Computed values

Calculations on AuAg3Sr2Sb4 in #115 with r2SCAN+rVV10 yield an enthalpy of formation of -0.49 eV per atom.
Calculations on CaZr2Ir2 in I4/mmm with r2SCAN yield an enthalpy of formation of -0.78 eV per atom.
Calculations on In4Ag6Ba in #174 with r2SCAN yield an enthalpy of formation of -0.19 eV per atom.
With r2SCAN, we obtain for ThCrBaN4 in #11 an enthalpy of formation of -1.24 eV per atom.
Calculations on DyI3 in #12 with r2SCAN+rVV10 yield an enthalpy of formation of -1.61 eV per atom. When DyI3 (R-3) is measured, the formation enthalpy is -607 kJ/mol (298 K).
With r2SCAN, we obtain for AlGaMgF6 in #149 an enthalpy of formation of -3.31 eV per atom.
Calculations on InRu4Zr3 in #166 with r2SCAN yield an enthalpy of formation of -0.63 eV per atom.
With r2SCAN+rVV10, we obtain for NpK3Cs2S6 in #12 an enthalpy of formation of -1.30 eV per atom.
With r2SCAN, we obtain for Ga5Pt3Ba2 in #72 an enthalpy of formation of -0.79 eV per atom.
With r2SCAN, we obtain for Nd5Ir2 in C2/c an enthalpy of formation of -0.57 eV per atom.
Calculations on CdTlKBr4 in #11 with r2SCAN+rVV10 yield an enthalpy of formation of -1.25 eV per atom.
Calculations on CeMg2Si2 in P4/mmm with r2SCAN yield an enthalpy of formation of -0.48 eV per atom.
Calculations on PdSc6Te2 in #189 with r2SCAN yield an enthalpy of formation of -0.83 eV per atom.
Calculations on TaPt8Al2 in C2/m with r2SCAN yield an enthalpy of formation of -0.73 eV per atom.
Calculations on TaBiBa2S6 in #12 with r2SCAN+rVV10 yield an enthalpy of formation of -1.49 eV per atom.
Calculations on Sr6As3F in #36 with r2SCAN+rVV10 yield an enthalpy of formation of -1.56 eV per atom.